According to DD-RSH-CAM, Ba incorporated on the Al sublattice (Ba$_{Al}$) in rhombohedral aluminum fluoride (remark: this charge state isn't settled) has a shortest Ba–F bond length, q = +3 of 2.33 Å, a displacement of Ba from the lattice site in charge state +3 of 1.17 Å, a shortest Ba–F bond length, q = +1 of 2.35 Å, a displacement of Ba from the lattice site in charge state +1 of 0.48 Å, a shortest Ba–F bond length, q = 0 of 2.32 Å and a displacement of Ba from the lattice site in charge state 0 of 0.74 Å.
According to DFT-r2SCAN, an In atom (bonded to 5 O; 3.36 Å from the defect) at an O vacancy (charge +2; the missing O was bonded to 2 In and 2 Zn; nearest metals Zn at 2.2 Å, In at 2.5 Å, In at 2.6 Å, Zn at 2.7 Å and Zn at 3.1 Å) in amorphous indium zinc oxide with an atomic In:Zn ratio of 1:2 (remark: not checked against measurements; a learned potential made the glass; without the cell's charged background, about 0.2 eV higher per unit of positive charge; with the core hole its sign may differ) has a ΔE$_B$(In 1s, initial state) with respect to the pristine-film In average of 0.34 eV and an initial-state contribution to the In 1s binding energy shift, referenced to the same atom with no defect present of 0.08 eV.
At the rev-vdW-DF2 with spin-orbit coupling level, an antiparallel bilayer of CdI2-type ZnBr2 on SnS2 in AbC AcB stacking (sites lettered from the bottom, anions in capitals, strained to a common lattice) (remark: not checked against measurements) shows a valence band maximum at 0.28 of the way from Γ to M relative to the upper vacuum level of -6.848 eV, a layer 1 contribution to the VBM (layers counted from the bottom) of 94 %, a layer 2 contribution to the VBM (layers counted from the bottom) of 6 %, an E$_{CBM}$ at M w.r.t. the vacuum above the top surface of -5.338 eV, a contribution of layer 1 from the bottom to the conduction band minimum of 97 % and a contribution of layer 2 from the bottom to the conduction band minimum of 3 %.
At the DFT-HSE06 level, an adatom of Ni on free-standing monolayer GeSe (puckered) (remark: depends on the cell's size; an unsure charge correction; such values missed their lab check) shows a (+2/+1) defect level above the top of the valence band of -0.42 eV, a (+2/+1) defect level below the bottom of the conduction band of 2.33 eV and a defect level ε(+2/+1) with respect to the vacuum level of -5.54 eV.
At the r2SCAN+rVV10 level, the etch step (*Ge)2(*GeH)Ge(OH) + H2O(g) + H2O(g) → (*Ge)(*GeH)Ge(OH)2 + *GeH + H2O(g) (H2O breaking the Ge-Ge back bond, with a second H2O as the proton's relay) on Ge(100)-(2×1) surface with one OH and one H per dimer (all OH on the same side of the dimer row) (the Ge atom with initial neighbours O 1.80 Å, Ge 2.44 Å, Ge 2.45 Å, Ge 2.52 Å, cleaving its 2.45 Å bond, 1.28 nm² slab cell) shows a Ge-O distance at the transition state (a bond that the reaction forms) of 1.84 Å, a O-H distance at the transition state (a bond that the reaction forms) of 1.00 Å, a Ge-H distance at the transition state (a bond that the reaction forms) of 1.75 Å, an O-H distance at the TS (shorter of the two bonds cleaved) of 1.32 Å, an O-H distance at the TS (longer of the two bonds cleaved) of 1.67 Å and a TS bond distance of the Ge–Ge bond cleaved in the reaction of 3.45 Å.
At the DFT-r2SCAN level, an O atom (neighbours Ga at 1.83 Å (which has 5 O), Zn at 1.92 Å (4 O), Zn at 1.93 Å (3 O); 2.93 Å from the defect) at an O vacancy (charge 0; the missing O was bonded to 1 Ga and 3 Zn; nearest metals Zn at 1.4 Å, Zn at 1.8 Å, Zn at 1.8 Å, Ga at 3.2 Å and Zn at 3.2 Å) in amorphous Ga-Zn oxide (Ga:Zn = 1:2) (remark: such values missed their lab check; a learned potential made the glass; includes a lasting rearrangement of the glass) shows a ¹⁷O QCC (C_Q) of 3.53 MHz and a η$_Q$ of 0.21.
At the ωB97M-V/SMD//B3LYP-D4 level, the first intermediate of Si-N bond rupture by H2O aided by H$_3$PO$_4$ in SiF$_3$-NHCH$_3$ (cluster representation of SiCN) in water (3 further explicit waters, etchant at 1 mol/L, associative path; at this point: adduct) shows a Si(central)–N(leaving) Wiberg index of 0.84, a net atomic charge of the silicon centre from intrinsic atomic orbitals of 1.94 e, a q$_{IAO}$(leaving N) of -0.87 e and a WBI(Si–O, new bond) of 0.56.
At the DFT-r2SCAN level, vacancy-mediated migration of Nb in dititanium nitride (space group P4$_2$/mnm) (substitutional on the Ti site, paired with V_Ti) shows a magnetic moment of Nb in the lowest-energy state of 0 Bohr magnetons, a ΔV$_{rel}$ (ground state) of -1.0 Å3 and a shortest Nb-N distance in the lowest-energy state of 2.12 Å.
According to PBEsol on HSE06 geometries, an Al–Y defect pair (Al$_{Zr}$–Y$_{Hf}$) in HZO (space group Pc) (polar orthorhombic phase, Hf and Zr in alternate (001) planes, charge -1, spin 1/2, about C1 symmetry, nucleus: Al with 6 O at 1.92 to 2.01 Å, part of the defect, 1.92 Å from the atom with the most spin) (remark: this charge is never the stable one) has a ²⁷Al C$_Q$ of 3.54 MHz and a spin-up minus spin-down electron count in the atom's Voronoi cell of -0.006 electrons.
According to rev-vdW-DF2, the reaction Ir(acac)3(g) + 5/4 CH3OH(g) → Ir(s) + 4 CH3CHO(g) + 5/2 C2H4(g) + 13/4 CO(g) (acac: acetylacetonate) (remark: this method missed its lab check, putting depositions too far uphill) has a ΔE$_{el}$ for the reaction of 6.28 eV, a ΔG$_{rxn}$ (200 °C, each gas at 1 bar) of -0.56 eV, a ΔG$_{rxn}$ (300 °C, each gas at 1 bar) of -1.82 eV and a ΔG$_{rxn}$ (400 °C, each gas at 1 bar) of -3.07 eV.
At the transition-state theory on r2SCAN+rVV10 level, a single Cr adatom on Si(100)-(2×1), with one H on each dimer atom (remark: this method missed its lab check on barriers; the adatom is metastable, as it's lower once it enters or rearranges the surface; it lies within the top layers, so is no ordinary adatom; may depend on the cell and k-mesh) shows a surface-diffusion hop rate per path, lowest-barrier direction, 25 °C of 1.2e+07 s⁻¹, a surface-diffusion hop rate per path, lowest-barrier direction, 100 °C of 1.6e+08 s⁻¹, a surface-diffusion hop rate per path, lowest-barrier direction, 250 °C of 3e+09 s⁻¹ and a surface-diffusion hop rate per path, lowest-barrier direction, 400 °C of 1.5e+10 s⁻¹.
At the LAK on r2SCAN geometries level, an In atom (bonded to 5 O at 2.08 to 2.20 Å) in amorphous In-Zn oxide (In:Zn = 1:1) (defect-free, quenched sample 7) (remark: such values missed their lab check, which had only other elements; a learned potential made the glass) shows a quadrupole coupling constant C_Q of ¹¹⁵In of 285 MHz.
According to LAK on r2SCAN geometries, a Zn atom (bonded to 4 O; 3.33 Å from the defect) at an O vacancy holding one H (charge +1; as H on metal; the missing O was bonded to 3 Ga; nearest metals Ga at 1.8 Å, Ga at 1.9 Å, Ga at 2.9 Å, Ga at 3.5 Å and Zn at 3.5 Å) in amorphous gallium zinc oxide with an atomic Ga:Zn ratio of 2:1 (remark: such values missed their lab check; a learned potential made the glass) has an electric quadrupole interaction constant C_Q(⁶⁷Zn) of 23.6 MHz.
According to PBEsol ΔSCF on r2SCAN+rVV10 geometries, a surface Ta atom (bonded to 10 Ta, and to Cl of the adsorbate; 0.1 Å above the adsorbate-free surface's top heavy atom; one of 6 alike) beside reacted SiCl4 (split into ClSi (on Ta) and 3 × Cl (on Ta)) on clean (110) surface of tantalum (surface concentration Γ = 0.81 nm⁻²) (remark: its lab check passed, but had no case like this; other products may be lower) has a Ta 4f7/2 binding energy (referenced to the Fermi level, calibrated to one measured line) of 22.00 eV and a tantalum 4f7/2 core-electron binding energy shift (ΔCEBE) from the same level in the substrate of 0.44 eV.
At the LAK on r2SCAN geometries level, an O atom (bonded to 1 In, 2 Ga and 2 Zn; to 1 In, 1 Ga and 2 Zn without the defect; 2.32 Å from the defect) at an O vacancy (charge +2; the missing O was bonded to 2 Ga and 1 Zn; nearest metals Ga at 2.0 Å, Zn at 2.2 Å, Ga at 2.2 Å, Ga at 2.9 Å and Ga at 2.9 Å) in amorphous phase of In-Ga-Zn-O with 1:3:2 cation stoichiometry (remark: such values missed their lab check; a learned potential made the glass) shows a ¹⁷O QCC (C_Q) of -1.07 MHz.
At the r2SCAN ΔSCF level, a C–Mg defect pair (C$_{O}$–Mg$_{Al}$) in sapphire (alumina) (charge +1, atom: O with 1 C at 1.59 Å, 2 Al at 1.87 to 1.98 Å and 1 Mg at 2.04 Å, 1.6 Å from the defect) (remark: such values missed their lab check) shows an O 1s BE shift vs. pristine crystal of 1.48 eV, an O 1s initial-state CLS vs. defect-free bulk of 1.98 eV and a final-state term of the O 1s CLS (referenced to the defect-free bulk) of -0.50 eV.
According to TASK, F on N's site with added H near the interface of Al2O3 on GaN(0001) (Al$_2$O$_3$/GaN interface 1, gallium-polar (0001) orientation of the GaN, 6.2 Å into the GaN) (remark: one site in one model; the same calculation in HSE06 missed its lab check) has an ε(+3/+1) − E$_{VBM}$, GaN of 0.89 eV.
At the DFT-r2SCAN level, a pair of hydrogen and nitrogen interstitials in niobium (space group Im-3m) (supercell of 108 sites, pair distance 4.08 Å, 1 shared host neighbour, H with 4 and N with 6 neighbouring Nb) shows a change in total relaxation volume on association of the two defects of -0.2 Å3, a maximum host-atom displacement of 0.39 Å, a QTAIM atomic charge q(H) of -0.69 e, a minimum H-Nb distance of 1.92 Å, a QTAIM atomic charge q(N) of -1.72 e and a minimum N-Nb distance of 2.04 Å.
At the DFT-r2SCAN level, AlAs (F-43m) with 6.25% of the Al atoms replaced by Be (1.4×10²¹ cm⁻³) (neutral dopants arranged periodically, fixed undoped r2SCAN cell, without spin-orbit interaction) (remark: not checked against measurements) shows a free holes per dopant of 1.
According to optB88-vdW//rev-vdW-DF2, SiH$_2$I$_2$* → SiHI$_2$* + H* on the Ni-terminated δ-Ni$_2$Si(100) surface (b < a < c setting) with 5.7 I/nm² preadsorbed (slab area 1.05 × 10⁻¹⁴ cm² per cell) (remark: not checked against measurements; an adsorbed state may be short-lived) has a ΔE$_{rxn}$ (species adsorbed separately) of -0.28 eV.
At the RPBE on rescaled r2SCAN geometries level, a free-standing 1.28 nm thick (0001) film of WC (space group P-6m2) (9 atomic layers, both faces W-terminated, with 6.8 Cl atoms/nm² adsorbed in an ordered layer on the top face, 300 K, current along [11-20]) (remark: not checked against measurements; the adsorbed atoms are so close that they probably repel and overlap) shows a ballistic-limit G/W of 5.71 G₀/nm, a ballistic conductance per unit area of 0.344 ×10¹⁵ S/m², a bulk-normalized ballistic conductance per area of 1.25, a ratio of electrical conductivity to that of the bulk for a common constant relaxation time of 0.998 and a ballistic conductance normalised by that of the bare film for the same transport direction of 0.857.
According to LC-ωPBE-D3(BJ)/SMD//B3LYP-D4, the reaction of the H$_2$PO$_4$⁻ anion with WO$_2$(OH)–OWO$_2$OH (model compound for WO$_3$) that cleaves the W–O linkage in water (3 additional explicit H₂O, etchant at 1 mol L⁻¹, path starting with binding of the new group at the metal center) (remark: this method missed its lab check; the metal has fewer neighbors than in many solids, so may react far more easily than its film; the metal may hold too few waters; ωB97M-V's barriers on metals are below measured ones; forms with a further bridge, which can be much lower, were left out) has a log10 of the per-bond transition state theory rate in s⁻¹ at 25 °C in 1 M etchant of 5.6.
According to HSE06 on r2SCAN geometries, an In atom (bonded to 6 O; 3.61 Å from the defect) at an O vacancy holding two H (charge 0; as two H on metals; the missing O was bonded to 1 In and 2 Zn; nearest metals Zn at 2.0 Å, In at 2.1 Å, Zn at 2.3 Å, In at 3.4 Å and In at 3.4 Å) in amorphous indium zinc oxide with an atomic In:Zn ratio of 2:1 (remark: such values missed their lab check, which had only other elements; a learned potential made the glass; the sign means little, as η is near 1) has a quadrupole coupling constant C_Q of ¹¹⁵In of 177 MHz.
At the r2SCAN-D4//ωB97X-D3(BJ) level, the gas-phase oxidative addition of Si$_2$H$_6$ to Cu(acac) to form Cu(SiH$_3$)$_2$(acac) (acac: acetylacetonate) (remark: the same calculation in ωB97M-V missed its lab check on activation energies) shows a H(TS) − H(separated reactants) at 298 K on the singlet (S = 0) surface of -116.7 kJ/mol.
According to BEEF-vdW + harmonic transition-state theory on rescaled rev-vdW-DF2 geometries and vibrations, outward transport of oxygen atoms at the NiAl (100) facet terminated by aluminum (from the preferred subsurface site in the top 2.15 Å to the preferred adsorption site, at 1.5 O atoms per nm²) (remark: not checked against measurements; run without spin, though it may be magnetic) has a log₁₀(k/s⁻¹) at 200 °C of 6.6, a log₁₀(k/s⁻¹) at 300 °C of 7.8 and a log₁₀(k/s⁻¹) at 400 °C of 8.6.
At the rev-vdW-DF2 level, the reaction HfCpCl3* + Si* → HfCpCl2* + SiCl* on Si-terminated HfSi(210) (axes b < c < a) (remark: this method puts whole depositions too far uphill) shows a ΔE$_{rxn}$ (species adsorbed separately) of 0.15 eV.
At the RPBE//r2SCAN+rVV10 level, the reaction PH3(g) → PH2* + H* (dissociative adsorption) at two atoms of one trimer (bare As and bare As) on clean InAs(111)B-2×2 (1.92 nm² cell) (remark: r2SCAN+rVV10 missed its lab check on barriers) shows an activation barrier relative to the adsorbed state of 1.89 eV, a TS energy vs. separated reactants of 2.06 eV and an overall energy barrier (largest rise from any state to a later one) of 2.06 eV.
At the PBEsol on r2SCAN+rVV10 geometries level, perovskite SrZrO$_3$ with 2 substitutional Sc_Zr and 1 V_O in 8 formula units (Pm-symmetry configuration, lowest in energy of those found, stress σ = 0, pseudocubic directions with c ≥ b ≥ a) (remark: not checked against measurements) shows a ⟨Z*$_{aa}$⟩ of Sr of 2.51 e, a site-averaged b-axis Born effective charge of strontium of 2.44 e, a mean strontium Born dynamical charge along c of 2.49 e, a ⟨Z*$_{aa}$⟩ of Zr of 5.92 e, a site-averaged b-axis Born effective charge of zirconium of 5.77 e and a mean zirconium Born dynamical charge along c of 5.74 e.
At the DD-r2SCAN level, N on O's site next to a vacancy of Ga in β-Ga2O3 (space group C2/m) (on the Ga site with 4 O neighbours at a mean 1.84 Å and the O site with 3 Ga neighbours at a mean 1.87 Å, net spin 1 μB at charge +1 and 2 μB at charge 0, in a metastable form at charge +1) (remark: it has rearranged away from the named sites; the same atoms are lower as another defect; one charge is never the lowest (negative U); such values missed their lab check) shows a relaxation energy in charge state +1, from the equilibrium geometry of charge state 0 of 2.41 eV.
According to r2SCAN+rVV10//rev-vdW-DF2, the bond-breaking step that turns adsorbed CH$_2$CHC into adsorbed CHCHC plus hydrogen adatom on Si/Ti-terminated Ti$_5$Si$_3$(0001) (remark: not checked against measurements; run without spin, with rev-vdW-DF2's change with spin added; the program warned about an electronic state) has a ΔE$_{rxn}$ (species adsorbed separately) of -1.45 eV.
According to DFT-r2SCAN, a Zn atom (bonded to 4 O; 3.42 Å from the defect) at an O vacancy holding one H (charge -1; as H on metal; the missing O was bonded to 1 Ga and 3 Zn; nearest metals Zn at 1.7 Å, Ga at 1.8 Å, Zn at 2.1 Å, Zn at 2.1 Å and Ga at 3.4 Å) in amorphous phase of In-Ga-Zn-O with 1:3:6 cation stoichiometry (remark: not checked against measurements; a learned potential made the glass; it may ionize in a larger cell; metals trap two of the electrons, and in HSE06 such forms are almost never as stable as charge +1; without the cell's charged background, about 0.2 eV higher per unit of positive charge; with the core hole its sign may differ) has a ΔE$_B$(Zn 1s, initial state) with respect to the pristine-film Zn average of -0.20 eV and an initial-state contribution to the Zn 1s binding energy shift, referenced to the same atom with no defect present of 0.15 eV.
According to DFT-r2SCAN, interstitial O at the coincidence interface of RuAl(110) with O-terminated α-quartz SiO2(0001) (areal solute density 1/1.26 nm⁻², commensurate 10:6 surface cells, θ = 0°, ε(SiO$_2$) = 1.1%, -1%) (remark: this method missed its lab check; an idealized interface, with no sites tried inside the SiO2; the partner has distorted; may not be fully relaxed; the host has moments that may be an artifact; the interface was relaxed in a higher electronic state; the conductor would break within itself first; the fracture surfaces are metastable; the bare oxygen-rich face may have a lower form) has a Δ(2γ_int) per solute atom in the Rice-Wang model, solute on the RuAl fracture surface (negative = embrittling) of -0.93 eV and a ΔW$_{sep}$/A, solute on the RuAl fracture surface of -0.12 J/m2.